{"formula": "amorphous phase of In-Ga-Zn-O with 5:1:6 cation stoichiometry", "case": "In atom (bonded to 5 O; to 4 O without the defect; 3.18 Å from the defect) at an O vacancy (charge +2; the missing O was bonded to 1 In and 3 Zn; nearest metals Zn at 1.8 Å, Zn at 2.4 Å, Zn at 2.5 Å, Zn at 2.9 Å and In at 3.2 Å)", "xc": "r2SCAN", "remark": "such values missed their lab check, which had only other elements; a learned potential made the glass", "¹¹⁵In quadrupole coupling C_Q (eQV_zz/h) [MHz]": -178, "asymmetry parameter of the nuclear quadrupole interaction": 0.22}
{"formula": "bare Pt(111) surface", "case": "one impact of a neutral 6.8 eV Xe atom, 30° off-normal incidence, aimed along a line 1.24 Å from one top-layer Pt atom and 1.32 Å from another, substrate temperature 0 K, depths relative to the highest substrate atom, negative above it", "xc": "r2SCAN molecular dynamics", "remark": "one trajectory, not a mean", "instantaneous depth of the bombarding particle 122.3 fs into the trajectory [Å]": -2.02, "instantaneous depth of the bombarding particle 152.3 fs into the trajectory [Å]": -2.27, "instantaneous depth of the bombarding particle 210.4 fs into the trajectory [Å]": -2.94, "instantaneous depth of the bombarding particle 239.1 fs into the trajectory [Å]": -3.30, "instantaneous depth of the bombarding particle 267.8 fs into the trajectory [Å]": -3.66, "instantaneous depth of the bombarding particle 325.5 fs into the trajectory [Å]": -4.36}